Calculated properties

When copper incorporated on the germanium sublattice (Cu_Ge) (site 2 of 2) in Ge2Sb4S3Te5 in Cm, monoclinic (1 in every 6 substituted) is calculated with rVV10 (remark: doubtful), the net spin moment of the cell is 0.084 μB and the largest spin moment on one atom is 0.012 μB.
When Ca4CdAu3Zn8 in Cm, monoclinic is calculated with AM05 (remark: doubtful: it includes the strain energy of another functional's geometry), the energy of mixing from CaAuZn2 and CaCdZn2 in the Cmcm structure is 5.152 meV/atom.
We ran GW (G0W0 from r²SCAN) on Ba3SeTe2 in P-3m1, trigonal and found that its calculated band gap is 2.88 eV.
We ran PBEsol on the (110) surface of Y3PSb2 in I4/mmm (11.9 Å film) and found that its density of states within about 0.2 eV of the Fermi level is 0.137 states/eV per atom.